Simulation summary

r2SCAN+U predicts that NiAlCrO$_4$ (space group P4$_1$, No. 76) (300 K) has a median phonon mean free path for heat conduction of 35 nm, a thermal-conductivity-weighted median phonon group velocity of 3.9 km/s and a thermal-conductivity-weighted median phonon lifetime of 7.5 ps.
r2SCAN predicts that yttrium orthoborate (space group Cmcm, No. 63) has a S$_{11}$ at 0 K of 4.52 1/TPa, a S$_{22}$ at 0 K of 4.40 1/TPa, a S$_{33}$ at 0 K of 4.04 1/TPa, a S$_{12}$ at 0 K of -0.68 1/TPa, a S$_{13}$ at 0 K of -1.45 1/TPa and a S$_{23}$ at 0 K of -1.38 1/TPa.
r2SCAN+rVV10 predicts that CH5ClNO3PZn (space group P21/c) has a mean on-site interatomic force constant (IFC) for N of 975 N/m, a mean on-site interatomic force constant (IFC) for H of 247 N/m, a mean on-site interatomic force constant (IFC) for Zn of 180 N/m, a mean on-site interatomic force constant (IFC) for C of 774 N/m, a mean on-site interatomic force constant (IFC) for P of 992 N/m and a mean on-site interatomic force constant (IFC) for O of 350 N/m.
r2SCAN gives La$_3$AlVS$_7$ (space group P6$_3$, No. 173) a specific heat at constant volume at 298 K of 0.377 J/(g K).
r2SCAN predicts that Ca$_2$HfTiO$_6$ (space group P2$_1$/c, No. 14) (600 K) has a lattice thermal conductivity of 2.4 W/(m K), an isotope-pure lattice thermal conductivity (LTC) of 2.4 W/(m K), a phonon thermal conductivity for a grain size of 100 nm of 2.2 W/(m K), a thermal diffusivity due to phonons of 0.74 mm²/s, a volumetric heat capacity at constant volume of 3.25 MJ/(m³ K) and a heat-capacity-weighted mean anharmonic linewidth relative to frequency (%) of 6.2.
r2SCAN+U gives CoInTeO$_6$ (space group P312, No. 149) an elastic stiffness C11 of 357 GPa, an elastic stiffness C12 of 140 GPa, an elastic stiffness C13 of 120 GPa, an elastic stiffness C33 of 235 GPa, an elastic stiffness C44 of 85.6 GPa and an elastic stiffness C15 of 2.6 GPa.
r2SCAN gives SrAl2GeO6 (space group C2/c) (at 300 K) a κ$_{ph}$ ∥ a of 2.6 W/(m K), a lattice thermal conductivity κ$_l$ in the b direction of 2.0 W/(m K) and a lattice thermal conductivity κ$_l$ in the c direction of 3.5 W/(m K).
r2SCAN predicts that SrGeOSe$_2$ (space group P2$_1$2$_1$2$_1$, No. 19) has a max. phonon frequency of 802 1/cm, a highest Γ-point LO phonon wavenumber of 802 1/cm, a mean vibrational frequency of 216 1/cm, a Debye temperature θ$_D$ from the average phonon frequency of 413 K, a largest frequency gap in the phonon band structure of 161 1/cm and a ZPE of 40.1 meV per atom.
r2SCAN+U predicts that FeAu$_3$O$_6$ (space group C2/m, No. 12) has a max. phonon frequency of 745 1/cm, a mean vibrational frequency of 357 1/cm, a Debye temperature θ$_D$ from the average phonon frequency of 686 K, a largest frequency gap in the phonon band structure of 164 1/cm, a ZPE of 66.5 meV per atom and a specific heat at constant volume at 298 K of 0.254 J/(g K).
r2SCAN + SOC predicts that n-type conduction in In$_2$AlN$_3$ (space group Cmc2$_1$, No. 36) has a thermopower at 900 K for a doping level of 1e+18 cm⁻³ of -407 μV/K, a thermopower at 900 K for a doping level of 1e+19 cm⁻³ of -218 μV/K and a thermopower at 900 K for a doping level of 1e+20 cm⁻³ of -79 μV/K.
r2SCAN gives beta-strontium imide an average phonon frequency of the Sr atoms of 124 1/cm, an average phonon frequency of the N atoms of 336 1/cm and an average phonon frequency of the H atoms of 1454 1/cm.
r2SCAN predicts that delafossite LaCuO2 (space group R-3m) has a max. phonon frequency of 709 1/cm, a highest Γ-point LO phonon wavenumber of 700 1/cm, a mean vibrational frequency of 268 1/cm, a Debye temperature θ$_D$ from the average phonon frequency of 515 K, a largest frequency gap in the phonon band structure of 160 1/cm and a ZPE of 49.9 meV per atom.
HSE06 + SOC gives n-type conduction in KHTeOF$_4$ (space group P2$_1$, No. 4) a thermopower at 600 K for a doping level of 1e+18 cm⁻³ of -654 μV/K, a thermopower at 600 K for a doping level of 1e+19 cm⁻³ of -456 μV/K, a thermopower at 600 K for a doping level of 1e+20 cm⁻³ of -263 μV/K and a thermopower at 600 K for a doping level of 1e+21 cm⁻³ of -101 μV/K.
r2SCAN gives Rb$_3$AuGe$_4$ (space group Pmmn, No. 59) a single-axis rms displacement u$_{rms}$ (Rb, 0 K) of 0.061 Å, a single-axis rms displacement u$_{rms}$ (Au, 0 K) of 0.041 Å and a single-axis rms displacement u$_{rms}$ (Ge, 0 K) of 0.051 Å.
HSE06 predicts that AgNiFeF$_6$ (space group P-31c, No. 163) has an optical dielectric constant of 2.49, a refraction index of 1.58, a birefringence of 0.056, a reflectance in the transparent region below the gap of 0.050 and an optical polarizability of 9.72 Å³ per formula unit.
r2SCAN gives TbPdGa (space group Pnma) a ħω_max of 25 meV.